tetragonal Al2CuNiRu2Ti2 (P-4m2) | r²SCAN | volume: 13.5 Å³ per atom
Pd7In (Fm-3m) | GGA-PBEsol | lowest optical phonon at the zone centre (negative if imaginary): 97.76 cm⁻¹ | electron-phonon coupling constant λ: 0.243 | electrons' mean free path at 300 K: 7.301 nm
trigonal Zn2SSe (P3m1), [0001] axis strained uniaxially by +1.5% | AM05 | volume: 21.6 Å³ per atom
trigonal GaIn2Te2Se (P-3m1), biaxially strained by -1.5% in the (11-20) plane | HSEsol | volume: 25.6 Å³ per atom
Zr4SSe7 (P3m1) | r2SCAN+D3(BJ) | lowest optical phonon at the zone centre (negative if imaginary): 17.33 cm⁻¹
NaHS (P21/m) | CAM-B3LYP | volume: 17.3 Å³ per atom
tetragonal AlTa8 (I4/mmm) | GGA-PBEsol | volume: 17.5 Å³ per atom
tetragonal AgAuPtY (I-4m2), [001] axis strained uniaxially by -0.5% | HSE | density of states within about 0.2 eV of the Fermi level: 0.344 states/eV per atom | mean Fermi velocity: 6.358 10⁵ m/s | energy relative to the unstrained cell: 0.213 meV/atom | uniaxial stress, positive in tension: -0.628 GPa
AuCu2SbS4 (I-42m), -2% uniaxial strain along [001] | GGA-PBEsol | volume: 20.1 Å³ per atom
MoPd3 (R-3m) | r²SCAN (remark: without LO-TO splitting) | highest zone-center phonon: 233 cm⁻¹
cubic GaCoMn2 (F-43m), biaxially strained by +2.4% in the (001) plane | PBEsol+SOC | density of states within about 0.2 eV of the Fermi level: 1.069 states/eV per atom | largest spin moment on one atom: 3.112 μB | largest orbital moment on one atom, in size: 0.059 μB
cubic BaO (F-43m) | GW (G0W0 from PBEsol) | calculated smallest direct gap: 4.852 eV; vs experimental value: BaO (NaCl type, Fm-3m): smallest direct gap = 3.98 eV (single crystal, 2 K, direct gap at X point)